DFT results

Q: What does LAK + Boltzmann transport give for fcc Rh(111) roughened by a compact island of about half a monolayer of its own atoms (simulation cell covering 100 Å² of surface) (remark: the same calculation in r2SCAN missed its lab check)?
A: The surface diffuseness 1 − p (0 = fully specular) is 0.903 and the resistivity increase due to surface scattering times film thickness, per surface, for thick films is 4.67 μΩ cm nm.

Q: What does PBEsol + Boltzmann transport give for MnP-type RhSi(010) with a flat, clean surface (142 Å² surface cell) (remark: the same calculation in r2SCAN missed its lab check on pure metals)?
A: The surface diffuseness 1 − p (0 = fully specular) is 0.733, the (ρ_film − ρ0)·t/2 for a thick film with two identical surfaces, averaged over current directions is 140.39 μΩ cm nm, the resistivity increase due to surface scattering times film thickness, per surface, for thick films carrying current along [100] is 231.51 μΩ cm nm, the resistivity increase due to surface scattering times film thickness, per surface, for thick films carrying current along [001] is 49.28 μΩ cm nm, the unrelaxed 1 − p, with p the Fuchs specularity parameter (0 for specular reflection) is 0.818 and the (ρ − ρ_bulk)·d per surface of a thick film in the fully diffuse limit is 191.62 μΩ cm nm.